rock-salt InSe (Fm-3m): theory against experiment

Bulk modulus
- calculated, HSE06: 56.82 GPa
- calculated, r2SCAN+D3(BJ)-ATM: 60.43 GPa
- calculated, rev-vdW-DF2: 51.93 GPa
- calculated, PET-MAD-S 1.6 (machine-learned potential): 51.95 GPa
- calculated, PBE: 49.72 GPa
- calculated, PBEsol: 59.58 GPa
- calculated, SCAN: 64.62 GPa
- calculated, PBE+D3(BJ): 56.48 GPa
- calculated, r2SCAN: 57.95 GPa
- calculated, optB88-vdW: 51.35 GPa
- calculated, PBE+D3: 53.69 GPa
- calculated, MACE-MPA-0 (machine-learned potential): 34.48 GPa
- calculated, LDA: 64.65 GPa
- calculated, r2SCAN+D3(BJ)-ATM+SOC: 60.44 GPa
- expt.: 51.2 GPa (rock-salt, high-pressure phase, equation of state extrapolated to zero pressure, powder XRD)